TiMoTe4 in P-6m2 by DFT (LDA) (remark: doubtful: it includes the strain energy of another functional's geometry) → E_f -0.41 eV atom⁻¹
AgKI2 in P-3m1 by PBE+D4 → E_f -1.00 eV atom⁻¹
SbAlAs2 in P3m1 by DFT (PBE) → E_f 0.00 eV atom⁻¹
MoSSe, sheet by DFT (PBEsol) → E_f -0.84 eV atom⁻¹